Calculated properties

Task: estimate the r2SCAN meta-GGA result for W (Im-3m, cubic) (pure shear stress on the (110) plane in the [001] direction).
Answer: minimum phonon frequency over q-points commensurate with a small supercell at a shear strain of 28% (excluding acoustic modes at Γ, imaginary given as negative) 2.12 THz

Q: What does r2SCAN meta-GGA give for SiO$_{2}$ (P3$_{1}$21, trigonal) (low-quartz structure, equal triaxial tension, σ$_{1}$ = σ$_{2}$ = σ$_{3}$) (remark: the structure may change to another form before the highest stress)?
A: The lowest vibrational frequency of a small supercell at 18% average linear strain (rigid translations removed, imaginary shown as negative) is 4.05 THz.

Task: estimate the r2SCAN meta-GGA result for Ir (Fm-3m) (in shear on (111) along [-1-12], other stresses relaxed) (remark: past the first instability in r2SCAN).
Answer: minimum phonon frequency over q-points commensurate with a small supercell at a shear strain of 17.5% (excluding acoustic modes at Γ, imaginary given as negative) -1.47 THz

Task: estimate the r2SCAN meta-GGA result for NiAl (Pm-3m) (under a constant hydrostatic pressure of 8 GPa, in tension along [100], other stresses relaxed, stress and strain counted from the hydrostatic state) (remark: past the first instability in r2SCAN).
Answer: lowest phonon frequency at 40% tensile strain (small-supercell wavevectors, translational modes excluded, negative if imaginary) 1.23 THz, lowest phonon frequency at 42.5% tensile strain (small-supercell wavevectors, translational modes excluded, negative if imaginary) -1.60 THz, lowest phonon frequency at 47.5% tensile strain (small-supercell wavevectors, translational modes excluded, negative if imaginary) -3.67 THz and lowest phonon frequency at 55% tensile strain (small-supercell wavevectors, translational modes excluded, negative if imaginary) -5.52 THz

Task: estimate the r2SCAN meta-GGA result for LiTaO$_{3}$ (R3c, rhombohedral) (LiNbO$_{3}$ structure, under uniaxial compressive stress along [10-10]).
Answer: minimum phonon frequency over q-points commensurate with a small supercell at a compressive strain of 12% (excluding acoustic modes at Γ, imaginary given as negative) 2.10 THz and minimum phonon frequency over q-points commensurate with a small supercell at a compressive strain of 16% (excluding acoustic modes at Γ, imaginary given as negative) 1.50 THz

Task: estimate the r2SCAN meta-GGA result for Cu (Fm-3m) (in biaxial tension in (111), equal strains in the plane, free along its normal).
Answer: lowest phonon frequency at 8% biaxial strain (small-supercell wavevectors, translational modes excluded, negative if imaginary) 1.75 THz and lowest phonon frequency at 10% biaxial strain (small-supercell wavevectors, translational modes excluded, negative if imaginary) 1.27 THz